Simulation summary

We ran r²SCAN+SOC on Sr5P8 (C2/m) and found that its valence spin splitting is 0.00 meV, its valence spin splitting coefficient α is 0.00 eV Å, its conduction spin splitting is 0.00 meV and its conduction spin splitting coefficient α is 0.00 eV Å.